Q: What does r²SCAN give for lanthanum zirconium arsenide (LaZrAs) (space group P4/nmm)?
A: The electronic density of states near the Fermi level (within about 0.2 eV) is 0.804 states/eV per atom, the direction-averaged ωp is 2.543 eV, the free-carrier plasma energy in the ab plane is 2.764 eV, the intraband plasma energy for polarisation parallel to the c axis is 2.028 eV, the orientation-averaged ρλ product is 26.76 10⁻¹⁶ Ω m² and the resistivity–mean free path product in the basal plane is 23.90 10⁻¹⁶ Ω m².

Task: estimate the rVV10 result for zirconium tantalum tin sulfide (ZrTaSnS6) (space group P3m1) (at 1 GPa).
Answer: electronic density of states near the Fermi level (within about 0.2 eV) 0.302 states/eV per atom

Q: What does WC give for intermetallic Au2NiIn (space group I-4m2)?
A: The electronic density of states near the Fermi level (within about 0.2 eV) is 0.498 states/eV per atom and the ⟨vF⟩ is 6.570 10⁵ m/s.

Task: estimate the r²SCAN result for copper indium germanide (Cu3In2Ge) (space group P6/mmm).
Answer: electronic density of states near the Fermi level (within about 0.2 eV) 0.350 states/eV per atom

Q: What does HSE give for intermetallic ZrGaAl2 (space group I4/mmm)?
A: The electronic density of states near the Fermi level (within about 0.2 eV) is 0.244 states/eV per atom, the ⟨vF⟩ is 8.437 10⁵ m/s, the GH is 88.80 GPa, the Hill-averaged Young's modulus is 209.9 GPa, the stiffness matrix element C11 is 200.4 GPa and the stiffness matrix element C12 is 102.4 GPa.

Q: What does GGA-PBEsol give for titanium molybdenum silicide (TiMoSi2) (space group C2/m)?
A: The electronic density of states near the Fermi level (within about 0.2 eV) is 0.645 states/eV per atom, the ⟨vF⟩ is 4.587 10⁵ m/s, the GH is 70.47 GPa, the Hill-averaged Young's modulus is 186.6 GPa, the direction-averaged ωp is 5.683 eV and the orientation-averaged ρλ product is 8.421 10⁻¹⁶ Ω m².

Task: estimate the WC result for hafnium carbide (Hf2C) (space group P-31m) (on the lattice of Ta2C).
Answer: electronic density of states near the Fermi level (within about 0.2 eV) 0.884 states/eV per atom

Q: What does r2SCAN+rVV10 give for intermetallic MgScPtAu (space group F-43m)?
A: The electronic density of states near the Fermi level (within about 0.2 eV) is 0.456 states/eV per atom and the ⟨vF⟩ is 8.728 10⁵ m/s.

Task: estimate the SCAN+rVV10 result for intermetallic Hf2NbBi (space group P4/mmm).
Answer: electronic density of states near the Fermi level (within about 0.2 eV) 0.610 states/eV per atom and ⟨vF⟩ 4.604 10⁵ m/s

Q: What does TM give for intermetallic HfW (space group P2_1/m)?
A: The electronic density of states near the Fermi level (within about 0.2 eV) is 0.980 states/eV per atom and the ⟨vF⟩ is 3.679 10⁵ m/s.

Q: What does LDA give for orthorhombic nickel germanide (space group Pnma) (-1.5% uniaxial strain along [010])?
A: The electronic density of states near the Fermi level (within about 0.2 eV) is 0.329 states/eV per atom.

Task: estimate the r2SCAN+D3(BJ) result for In3Al2N3As2 (space group R3m) (remark: doubtful).
Answer: electronic density of states near the Fermi level (within about 0.2 eV) 0.080 states/eV per atom